* stannite-type Cu₂FeGeSe₄: hybrid DFT (HSE06) (remark: without scattering by spins) lattice thermal conductivity along the a axis at room temperature from the Boltzmann transport equation with HSE06 5.91 W/m·K, lattice thermal conductivity κb at room temperature from HSE06 BTE calculations 5.91 W/m·K, HSE06 lattice thermal conductivity κ_lat in the c direction at room temperature from the phonon Boltzmann equation 5.40 W/m·K, average lattice thermal conductivity without isotope scattering at room temperature from the Boltzmann transport equation using HSE06 5.79 W/m·K, largest principal value of the lattice thermal conductivity tensor at room temperature (HSE06, phonon BTE) 5.91 W/m·K
* In2Si2O7 (space group C2/m): DFT (r2SCAN) E_f -2.5 eV atom⁻¹